First-principles data

α-cristobalite SiO2(101) with 2.4 OSiMe3 and 2.4 OH per nm², C atom (in a molecule with no bond to the surface; bonded to H, C and N; 0.5 Å above the adsorbate-free surface's top heavy atom) of intact adsorbed imidazole, coverage 0.61 per nm² by r2SCAN on r2SCAN+rVV10 geometries (remark: one of several forms of this termination) => Bader atomic charge q(C) in the electronic ground state 0.33 e, QTAIM charge of C in the presence of the core hole, including the hole's charge -0.74 e, number of electrons gained by the adsorbate on core-hole formation from Bader analysis, which overestimates the charge transfer 0.09
surface reaction CHCHCHCHCCHCH_ads → CHCHCCHCHCHC_ads + H_ads on NiSi(010) terminated by both Ni and Si atoms (axis convention b < a < c) by harmonic transition-state theory on RPBE//rev-vdW-DF2 => log10(k_1/s⁻¹), forward step, T = 200 °C 3.3, log10(k_1/s⁻¹), forward step, T = 300 °C 5.0, log10(k_1/s⁻¹), forward step, T = 400 °C 6.2
reaction AlH3(N(CH3)3)* → AlH3* + N(CH3)3* on Al/Co-terminated CoAl(110) precovered with 3.3 CH2CHCH2 per nm², 0.91 nm² cell by optB88-vdW//rev-vdW-DF2 (remark: the same calculation in rev-vdW-DF2 missed its lab check on clean surfaces' barriers; only an estimate, as no saddle converged) => forward activation barrier from the adsorbed reactant 0.44 eV, saddle-point energy with respect to the gaseous reactant -2.22 eV
non-crystalline In–Ga–Zn oxide with [In]:[Ga]:[Zn] = 1:3:2, O atom (bonded to 2 Ga and 2 Zn; 3.43 Å from the defect) at interstitial H (charge -1; as a hydroxyl; nearest metals Zn at 2.4 Å, Ga at 2.4 Å, In at 2.7 Å, Zn at 2.8 Å and Zn at 2.8 Å) by LAK on r2SCAN geometries (remark: such values missed their lab check; a learned potential made the glass; metals trap two of the electrons, and in HSE06 such forms are almost never as stable as charge +1; the sign means little, as η is near 1) => oxygen-17 quadrupolar coupling C_Q 1.77 MHz
diamond(100)-2×1, clean, symmetric-dimer model, surface C atom (bonded to 3 C, and to O of the adsorbate; 0.1 Å above the adsorbate-free surface's top heavy atom) beside intact adsorbed acetylacetone (enol), coverage 0.99 per nm² by r2SCAN ΔSCF on r2SCAN+rVV10 geometries (remark: at best metastable, as a reacted form is lower) => C 1s BE (vs. E_vac of the adsorbate-free surface, one-point calibration to experiment) 291.83 eV, XPS chemical shift of C 1s from the substrate component 0.88 eV, C 1s BE shift from the substrate line (initial-state part only) 0.83 eV, relaxation contribution to the C 1s chemical shift with respect to the substrate peak 0.05 eV
gas-phase proton-transfer reaction MoO2Cl2 + PH3 → MoO2(PH2)Cl + HCl by ωB97M-V//ωB97X-D3(BJ) (remark: this method missed its lab check on activation energies) => H(TS) − H(separated reactants) at 298 K on the singlet (S = 0) surface 122.2 kJ/mol
bare Co(0001), reaction F* + SiF3* → SiF4 (ligand's removal by a reducing agent's fragment; following SiF4 → SiF3* + F*; the grafted Si is bonded to one Co of the surface), 0.84 nm² cell by r2SCAN+rVV10 => R(Si-F) in the transition-state geometry, new bond 1.73 Å, TS bond length of the Si–Co bond that is cleaved 2.70 Å, TS bond length r(F–Co), shortest of 3 bonds broken in the reaction 2.15 Å, length of the longest of 3 scissile F–Co bonds in the TS geometry 2.76 Å, lower bound on the TS imaginary frequency 30 cm⁻¹
low-density amorphous InGaZnO4 (5.24 g/cm³), O atom (neighbours Ga at 1.84 Å (which has 4 O), Zn at 2.05 Å (5 O), In at 2.07 Å (3 O); 3.35 Å from the defect) at an O vacancy with one H 2.5 Å away (charge 0; as H on metal; the missing O was bonded to 1 In, 1 Ga and 1 Zn; the metals nearest to the vacant site are In at 2.0 Å, Zn at 2.2 Å, In at 2.6 Å, Ga at 3.1 Å and Zn at 3.1 Å) by r2SCAN (remark: a learned potential made the glass; this form is never the stable one in HSE06) => l = 0 component of the spin population in the atom's PAW augmentation sphere 0.004 electrons, spin-up minus spin-down p occupancy of the atom's PAW sphere 0.045 electrons
non-crystalline In–Ga–Zn oxide with [In]:[Ga]:[Zn] = 1:1:2, In atom (bonded to 4 O; to 5 O without the defect; 2.14 Å from the defect) at an O vacancy holding one H (charge -1; as H on metal; the missing O was bonded to 2 In and 2 Zn; nearest metals Zn at 1.7 Å, Zn at 2.0 Å, In at 2.1 Å, In at 2.1 Å and In at 3.1 Å) by r2SCAN (remark: not checked against measurements; a learned potential made the glass; it may ionize in a larger cell; metals trap two of the electrons, and in HSE06 such forms are almost never as stable as charge +1; without the cell's charged background, about 0.2 eV higher per unit of positive charge; with the core hole its sign may differ) => initial-state contribution to the In 1s binding energy shift from the average over In atoms in the defect-free film 0.65 eV, initial-state ΔBE(In 1s) vs. the same atom without the defect 0.17 eV
non-crystalline In–Ga–Zn oxide with [In]:[Ga]:[Zn] = 1:2:1, O atom (bonded to 1 In and 2 Ga; 2.86 Å from the defect) at interstitial H (charge -1; as a hydroxyl; nearest metals In at 2.6 Å, In at 2.6 Å, Ga at 2.7 Å, Ga at 2.8 Å and Ga at 3.0 Å) by LAK on r2SCAN geometries (remark: such values missed their lab check; a learned potential made the glass; metals trap two of the electrons, and in HSE06 such forms are almost never as stable as charge +1; includes a lasting rearrangement of the glass) => oxygen-17 quadrupolar coupling C_Q 4.14 MHz
W5Si3 (I4/mcm), interstitial N next to a vacancy of W, vacancy on the 16k W site, in a hole beside the vacant site by PBEsol + defect scattering theory (remark: not checked against measurements; spin-orbit coupling would change it) => orientationally averaged specific residual resistivity (dilute limit) 60.2 μΩ cm per at.%
hydrogen-terminated silicon (100)-(2×1) with one hydrogen atom at each end of every dimer, band of the Si-B stretch of BH bonded to B and Si (mixed with the motion of the slab's own bonds; one mode per cell) at the reacting site after the step Si-H* + B2H6 → Si-B2H5* + H2, 1.2 nm² cell by PBEsol (remark: not checked against measurements; the product may have lower forms; rough, from few k-points) => I_IR per cell (in-plane, x + y) 46 km/mol